DFT results

According to r²SCAN, orthorhombic Y5Si3N9 (Cmce, orthorhombic) has a volume of 12.6 Å³/atom.